Compound	Symmetry	Case	Theory	Perpendicular strain ε⊥ along the (11-20) normal [%]
In2GaAlN4	P3m1	+0.5% biaxial strain in the (11-20) plane	DFT-PBE	-0.362
HfWN	P31m	+1.6% biaxial strain in the (11-20) plane	DFT (r2SCAN)	-1.177